Crystal & Symmetry & Method & Remark & Energy of mixing from BaTe and MgTe in the Fm-3m structure [meV/atom] \\
\hline
Ba3 Mg1 Te4 & Pm-3m, cubic & WC & doubtful: it includes the strain energy of another functional's geometry & 143.1 \\